Compound; Symmetry; System; Theory; Remark; Result
IrAl; Pm-3m; randomly placed interstitial H atoms, 2.8 per 100 lattice sites; r2SCAN on PBEsol geometries; -; DOS at EF 0.24 states/(eV atom)
isolated C⁰–Ag⁰ atom pair; -; lowest electronic state found, relative to the separate atoms; scalar-relativistic PBE0; not checked against measurements; "interaction energy at a separation of 1.6 Å -0.072 eV; interaction energy at a separation of 1.8 Å -1.444 eV"
rhombohedral LaAlO3; -; Al-site Si, charge +1, atom: Al with 6 O at 1.89 to 2.00 Å, 3.8 Å from the defect; r2SCAN; -; "ground-state Bader charge of Al 2.52 e; defect-induced change in the Bader charge on aluminum 0.00 e"
CaF2; Fm-3m; F-site O; r2SCAN with HSE06 band edges; "the host's gap may be too narrow; this method missed its lab check"; "(+/0) donor level above the valence band 2.07 eV; (+/0) donor level below the conduction band 7.38 eV; (0/-) acceptor level above the valence band 4.17 eV; (0/-) acceptor level below the conduction band 5.28 eV"
ReCoB; Pnma; r2SCAN structure, axes b < a < c; LAK; -; "areal ballistic conductance for transport normal to the (001) plane 0.500 ×10¹⁵ S/m²; areal ballistic conductance for transport normal to the (100) plane 0.375 ×10¹⁵ S/m²; areal ballistic conductance for transport normal to the (010) plane 0.740 ×10¹⁵ S/m²; areal ballistic conductance for transport normal to the (110) plane 0.667 ×10¹⁵ S/m²; areal ballistic conductance for transport normal to the (101) plane 0.434 ×10¹⁵ S/m²; areal ballistic conductance for transport normal to the (011) plane 0.692 ×10¹⁵ S/m²"
tetragonal P42/nmc Hf0.5Zr0.5O2 with Y and Nb substituting 12.5% and 12.5% of the cations, respectively; -; stress-free, one quasi-random Hf12Zr12Y4Nb4O64 cell; r2SCAN+rVV10; -; "average AIM (Bader) charge of Y 2.27 e; average AIM (Bader) charge of Hf 2.74 e; average AIM (Bader) charge of Zr 2.70 e; average AIM (Bader) charge of Nb 2.84 e; average AIM (Bader) charge of O -1.34 e"
bare NiSi(010), in the setting Pnma, whose b is the shortest axis; -; "Al atom (in CH3Al; bonded to C, and to Ni and 2 Si of the surface) of reacted AlHMe2 (split into CH4Al (on Ni and Si) and CH3 (on Si)), coverage 0.89 per nm²"; PBEsol ΔSCF on r2SCAN+rVV10 geometries; "not checked against measurements; the thin slab distorts; the surface is metastable, as it has a lower form; other products may be lower"; core-level Al 2p3/2 binding-energy shift (relative to Al bonded to H and 2 C in gaseous AlHMe2, after adding the adsorbate-free surface's work function) -2.52 eV
bare Ru(0001) surface; -; "reaction MeSH → CH3S* + H* (by C-H scission; MeSH = methanethiol), 1.01 nm² cell"; r2SCAN+rVV10; this method missed its lab check on barriers; "activation energy from the adsorbed state 0.60 eV; transition-state energy referenced to the reactants at infinite separation -1.20 eV"
zinc-blende InP; F-43m; As on In's site, neutral, 1e20 defects/cm³; r2SCAN + T-matrix and Boltzmann transport; this method missed its lab check; "mean phonon-defect scattering rate τ⁻¹ at 0.5 THz from the mass perturbation VM alone 0.0062 ns⁻¹; mean phonon-defect scattering rate τ⁻¹ at 1 THz from the mass perturbation VM alone 0.13 ns⁻¹; mean phonon-defect scattering rate τ⁻¹ at 1.5 THz from the mass perturbation VM alone 1.1 ns⁻¹; mean phonon-defect scattering rate τ⁻¹ at 2 THz from the mass perturbation VM alone 8.3 ns⁻¹; mean phonon-defect scattering rate τ⁻¹ at 3 THz from the mass perturbation VM alone 36 ns⁻¹"
tetragonal (P42/nmc) ZrO2 doped with 6.25 at.% Si (cation basis); -; clamped to the polar phase's (111) plane at 0% biaxial strain, in its own lowest orientation, one quasi-random Zr30Si2O64 cell; r2SCAN; "the same calculation in r2SCAN+rVV10 missed its lab check; functionals disagree widely"; "average low-frequency dielectric constant at constant strain 62.6; clamped out-of-plane static dielectric constant, with the fourfold axis tilted about 55° from the normal 47.6; ε_min^S (static, smallest principal value) 19.6; middle principal static relative permittivity at fixed strain 48.7; largest principal static εr at constant strain 119.6"
beta-Ga2O3; C2/m; N on O's site next to N on O's site, in its lowest form at each charge; HSE06; "the pair may not be bound; its two charges lie on unlike sites or axes; not checked against measurements"; "(0/-2) charge transition level above the VBM at -1.5% hydrostatic volume change 3.709 eV; (0/-2) charge transition level above the VBM at +1.5% hydrostatic volume change 3.612 eV; defect level E(0/-2) − Ev, (001) biaxial strain of -2% 3.595 eV; defect level E(0/-2) − Ev, (001) biaxial strain of +2% 3.601 eV; (0/-2) charge transition level above the VBM at -1% strain under uniaxial stress along [100] 3.643 eV; (0/-2) charge transition level above the VBM at +1% strain under uniaxial stress along [100] 3.673 eV"
H3O⁺-assisted cleavage of the Si–N bond of Si(NHSiH3)3-NH2 (a Si3N4 model cluster) by HF in water; -; 3 further explicit waters, etchant at 1 mol/L, its parts already together, associative path; PBE0-D3(BJ)/SMD//B3LYP-D4; "this method missed its lab check; ωB97M-V's Si-N barriers are far below those from measured etch rates"; "ΔG‡(25 °C, largest rise from reactants or any earlier minimum) 41.3 kJ mol⁻¹; decadic logarithm of the Eyring–Polanyi rate per bond in s⁻¹ at 25 °C with the pre-formed etchant complex at 1 mol dm⁻³ 5.6"
rutile SnO2; -; Sn-site Ca, charge -2, no free-carrier scattering, 1e20 defects/cm³, averaged over directions; HSE06 (partly with r2SCAN force constants) + T-matrix and Boltzmann transport; "the same calculation in r2SCAN missed its lab check on dopants that give free carriers; the defect's scattering is probably a little low"; "lattice thermal conductivity (T = 300 K, boundary mean free path Λb = 20 nm) 10.5 W/(m·K); lattice thermal conductivity (T = 300 K, boundary mean free path Λb = 100 nm) 19.2 W/(m·K); lattice thermal conductivity (T = 300 K, boundary mean free path Λb = 1000 nm) 30.0 W/(m·K)"
gaseous HfCl3(OAc); -; -; PBE0-D3(BJ); -; "r_min(Hf–Cl), centre to ligand 2.314 Å; max. Hf-Cl bond length (central atom to ligand) 2.329 Å; r_min(Hf–O), centre to ligand 2.133 Å; max. Hf-O bond length (central atom to ligand) 2.195 Å; IAO atomic charge at the Hf centre 1.39 e; Bader charge of the central Hf atom 2.54 e"
2H-WSe2; P63/mmc; interstitial Si; DD-RSH-CAM; -; "nearest-neighbor Si-Se distance (charge state +2) 2.55 Å; nearest-neighbor Si-Se distance (charge state 0) 2.10 Å; nearest-neighbor Si-Se distance (charge state -1) 2.10 Å; nearest-neighbor Si-Se distance (charge state -2) 2.09 Å"
a-Ta2O5 with a surface OH coverage of 4.7 per nm²; -; "reaction MoCl5 → MoCl4* + Cl* at a full inhibitor layer of acetylacetone (enol) (bound by Hacac + OH* → C5H7O2* + H2O; 3.1 per nm²), 1.27 nm² cell, gas at 10 Pa"; transition-state theory on rev-vdW-DF2//r2SCAN+rVV10; "not checked against measurements; a product has no bond to the surface, and might desorb; a surface atom is drawn up, over an unknown barrier; from a constrained structure, not a true saddle; one patch of a glass that a learned potential made; other bonds change too; the slab has a lower form; with estimated vibrations"; log10(k_rev/s⁻¹) at 400 °C -1.3